{"compound": "Ir", "space_group": "Fm3̄m, cubic", "system": "Ar at a vacancy trap site, argon with 12 Ir in its first coordination shell", "method": "DFT-r2SCAN", "Ar LVM energy (lowest of 3 modes, fixed host) [meV]": 24, "ħω_2 of Ar in the frozen host (ω1 ≤ ω2 ≤ ω3) [meV]": 24, "vibrational quantum hν of Ar in a rigid host (stiffest of three modes) [meV]": 24}
{"compound": "amorphous indium gallium zinc oxide with an atomic ratio of In:Ga:Zn = 3:1:2", "system": "Zn atom (bonded to 4 O; 2.72 Å from the defect) at an O vacancy (charge 0; the missing O was bonded to 2 In, 1 Ga and 1 Zn; nearest metals In at 1.7 Å, Ga at 1.8 Å, In at 2.7 Å, Zn at 2.7 Å and Ga at 3.6 Å)", "method": "DFT-r2SCAN", "remark": "such values missed their lab check; a learned potential made the glass", "⁶⁷Zn quadrupole coupling C_Q (eQV_zz/h) [MHz]": -22.9, "asymmetry parameter η of the electric field gradient tensor": 0.44}
{"compound": "6-layer stack of WS₂ in AbA BcB AbA BcB CaC BcB stacking", "system": "stacking listed bottom to top, anions in uppercase", "method": "rev-vdW-DF2 with spin-orbit coupling", "remark": "not checked against measurements", "CBM weight on layer 5 from the bottom [%]": 7, "CBM weight on layer 6 from the bottom [%]": 2}
{"compound": "orthorhombic Pca2₁ Hf₀.₅Zr₀.₅O₂", "system": "ε = +1% (biaxial), (101) film, Hf₁₆Zr₁₆O₆₄ SQS supercell, uniform P reversal, spacer and polar layers trading places", "method": "DFT (LDA)", "remark": "not checked against measurements", "Ps along c (ΔP/2) [μC/cm2]": 54.2}